Computed values

At the PBE+D3(BJ) level, 2H-SnS2 (P-3m1) (+1% biaxial strain in the (0001) plane) shows a bulk modulus of 34 GPa. Measurements on SnS2 (berndtite, P-3m1) find a bulk modulus of 29 GPa (single crystal, linear P-V fit to 5 GPa, static compression).

According to DFT (PBEsol), γ-CuBr has a bulk modulus of 56 GPa. Experimentally, it has a bulk modulus of 39 GPa (zincblende).